According to r2SCAN on HSE06 geometries, Ti_{Hf} in baddeleyite-type HfO2 (charge -1, spin 1/2, about C1 symmetry, nucleus: Hf with 7 O at 2.07 to 2.26 Å, 3.42 Å from the atom with the most spin) (remark: hardly checked against measurements for such a metal; the isotropic part lacks core polarization) has an isotropic hyperfine coupling constant of ¹⁷⁷Hf of 5.51 MHz and a ¹⁷⁷Hf anisotropic hyperfine parameter b (A∥ = a + 2b) of -0.15 MHz.